DFT-PBEsol predicts that ordered InP0.2As0.8 (11-20) [R3m, #160] (6.4 Å thick film) has a calculated energy band gap of 0.39 eV.
DFT-r2SCAN gives Cu3TaTeSe3 [R3m] (remark: doubtful: it includes the strain energy of another functional's geometry) an E_f of -0.53 eV/atom.
DFT (LDA) gives a sheet of PtSSe [P21/m] (1 layer) an EA of 4.64 eV.
PBE+D3(BJ) gives a neutral oxygen monovacancy (V_O) (next to 3 W) in ordered W0.5Mo0.5O2 [P-6m2, #187] (24-atom supercell, elemental reference states) a defect formation enthalpy ΔH_f of 4.66 eV.